With r²SCAN, we obtain for Sr2Pd in Pnma, #62 a ΔHf of -0.4 eV per atom. Calculations on MgIrAl2 in P42/mnm with GGA-PBE yield a ΔHf of -0.6 eV per atom. Calculations on BeCH4Br2 in Aem2, #39 with r2SCAN+D3 yield a ΔHf of -0.6 eV per atom. With r²SCAN, we obtain for Cu2GeS3 in Cmc2_1, #36 a ΔHf of -0.4 eV per atom. In experiments on Cu2GeS3 (Cc), the formation enthalpy is -226 kJ/mol (298 K, EMF). With DFT-LDA, we obtain for NaCa2N in P6_3/mmc, #194 a ΔHf of -0.7 eV per atom. Calculations on NaMn2AuP2 in I4mm, #107 with HSE yield a ΔHf of -0.6 eV per atom. Calculations on Th4Re3Tc3Al2 in P-6m2, #187 with r²SCAN yield a ΔHf of -0.2 eV per atom. With r²SCAN, we obtain for ThSi2-type BaGe2 a ΔHf of -0.6 eV per atom. Calculations on Na3GaAl2F12 in P1, #1 with r²SCAN yield a ΔHf of -3.4 eV per atom. Calculations on CuZn2GaS4 in I-42m with r²SCAN yield a ΔHf of -0.8 eV per atom. Calculations on BiTh2SbN2 in Pccm, #49 with r²SCAN yield a ΔHf of -1.4 eV per atom. With r²SCAN, we obtain for SrGaGe in P3m1, #156 a ΔHf of -0.6 eV per atom.